When CsKAs2O4 (C2) is calculated with r2SCAN+D3(BJ), the directional harmonic mean hole mass ⟨1/m$_{h}$*⟩⁻¹ is 3.023 m_e.

When CuLi2RbS2 (I4/mmm) is calculated with PBEsol, the directional harmonic mean hole mass ⟨1/m$_{h}$*⟩⁻¹ is 1.104 m_e, the elastic constant C$_{11}$ is 51.35 GPa, the elastic constant C$_{12}$ is 14.04 GPa, the elastic constant C$_{13}$ is 24.88 GPa and the elastic constant C$_{33}$ is 58.89 GPa.

We ran PBEsol on Mg$_{2}$WO$_{5}$ (Cmcm) and found that its directional harmonic mean hole mass ⟨1/m$_{h}$*⟩⁻¹ is 1.773 m_e.

When K$_{3}$Ag$_{3}$Sb$_{2}$ (R$\bar{3}$m) is calculated with r2SCAN (remark: doubtful), the directional harmonic mean hole mass ⟨1/m$_{h}$*⟩⁻¹ is 0.661 m_e.

When CsLiSnBr$_{6}$ (P312) is calculated with r2SCAN+D3(BJ) (remark: doubtful), the directional harmonic mean hole mass ⟨1/m$_{h}$*⟩⁻¹ is 3.851 m_e.

When AgScS$_{2}$ (P3m1) is calculated with r2SCAN, the directional harmonic mean hole mass ⟨1/m$_{h}$*⟩⁻¹ is 0.481 m_e, the Hill shear modulus is 20.41 GPa, the Young's modulus (Voigt–Reuss–Hill average) is 56.11 GPa, the elastic constant C$_{11}$ is 114.4 GPa and the elastic constant C$_{12}$ is 47.96 GPa.

When In$_{2}$Al$_{3}$P$_{4}$As (R3m) is calculated with LDA, the directional harmonic mean hole mass ⟨1/m$_{h}$*⟩⁻¹ is 0.244 m_e.

When BeInAlSe$_{3}$S (P1) is calculated with r2SCAN, the directional harmonic mean hole mass ⟨1/m$_{h}$*⟩⁻¹ is 0.540 m_e, the max. Γ phonon freq. (computed cell) is 505.6 cm-1 and the excess enthalpy over a mechanical mixture of I$\bar{4}$ BeInAlSe$_{4}$ and I$\bar{4}$ BeInAlS$_{4}$ is 3.754 meV/atom.

When PbCd$_{2}$Hg$_{2}$Se$_{5}$ (I$\bar{4}$m2) is calculated with AK13, the directional harmonic mean hole mass ⟨1/m$_{h}$*⟩⁻¹ is 0.384 m_e.

We ran PBEsol on CaZnO$_{2}$ (I4$_{1}$/amd) (remark: doubtful) and found that its directional harmonic mean hole mass ⟨1/m$_{h}$*⟩⁻¹ is 1.129 m_e.

We ran PBEsol+D3(BJ) on Cs$_{2}$HgTe$_{2}$ (I4/mmm) and found that its directional harmonic mean hole mass ⟨1/m$_{h}$*⟩⁻¹ is 0.703 m_e.

When MgCdSi$_{2}$Sb$_{4}$ (I$\bar{4}$) is calculated with mBEEF, the directional harmonic mean hole mass ⟨1/m$_{h}$*⟩⁻¹ is 0.167 m_e.

When Ba$_{3}$AsCl$_{3}$ (Pm$\bar{3}$m) is calculated with N12, the directional harmonic mean hole mass ⟨1/m$_{h}$*⟩⁻¹ is 0.352 m_e, the Hill shear modulus is 16.85 GPa, the Young's modulus (Voigt–Reuss–Hill average) is 42.30 GPa, the elastic constant C$_{11}$ is 67.83 GPa and the elastic constant C$_{12}$ is 9.27 GPa.

We ran r2SCAN on CsRbCaF$_{4}$ (I4mm) (remark: doubtful) and found that its directional harmonic mean hole mass ⟨1/m$_{h}$*⟩⁻¹ is 3.153 m_e.

When AuTlI3Br (Cc) is calculated with r2SCAN+rVV10 (remark: doubtful), the directional harmonic mean hole mass ⟨1/m$_{h}$*⟩⁻¹ is 1.228 m_e.

When MgZn$_{3}$F$_{8}$ (Immm) is calculated with LDA (remark: doubtful), the directional harmonic mean hole mass ⟨1/m$_{h}$*⟩⁻¹ is 1.847 m_e.